| formula | system | theory | remark | effective coordination number in cation layer 7 (counted from the polarization's positive face) | effective coordination number in cation layer 8 (counted from the polarization's positive face) |
|---|---|---|---|---|---|
| a free-standing (011) film of 8 cation layers cut from polar orthorhombic (Pca21) Hf0.5Zr0.5O2 | polar axis c, Hf and Zr in alternate planes, with 1 × (O added as a peroxide) on each face per 37 Å² cell, faces named by its polarization as cut | r2SCAN+rVV10 | not checked against measurements; the film left that phase as it relaxed, and what it became depends on the search | 6.9 | 5.8 |